Q: What does PBE give for Sr$_4$Sn$_3$ in I$\bar{4}$3d, #220 (in the unit cell of Sr$_4$Bi$_3$)?
A: The N(E) within ~0.4 eV of E$_F$ is 1.177 states/eV per atom.

Task: estimate the PBE result for TaV5N6 in P-6m2 (on the lattice of TaW5N6).
Answer: N(E) within ~0.4 eV of E$_F$ 0.227 states/eV per atom

Q: What does PBEsol give for Hf$_6$NbC$_4$N$_3$ in R3m, #160?
A: The N(E) within ~0.4 eV of E$_F$ is 0.216 states/eV per atom.

Q: What does rev-vdW-DF2 give for ordered Sn$_{0.75}$Si$_{0.75}$Ge$_{0.5}$C in P3m1, #156 (remark: doubtful: the average over energy may be far from the value at the Fermi level itself, and can even change the other way)?
A: The N(E) within ~0.4 eV of E$_F$ is 0.160 states/eV per atom.

Q: What does PBE give for ordered NbAs$_{0.5}$P$_{0.5}$ in Cm, #8 (+1.6% axial strain along [100] at fixed cross-section)?
A: The N(E) within ~0.4 eV of E$_F$ is 0.303 states/eV per atom, the total energy per atom referenced to zero strain is 2.905 meV/atom and the uniaxial stress (tension positive) is 3.789 GPa.

Q: What does r²SCAN give for HfTiNbN$_3$ in Cmcm, #63?
A: The N(E) within ~0.4 eV of E$_F$ is 0.407 states/eV per atom.

Task: estimate the LDA result for WSnSe4 in Pmn21 (at 4 GPa).
Answer: N(E) within ~0.4 eV of E$_F$ 0.444 states/eV per atom

Q: What does PBEsol give for In5AlAs4N2 in Pmm2?
A: The N(E) within ~0.4 eV of E$_F$ is 0.084 states/eV per atom.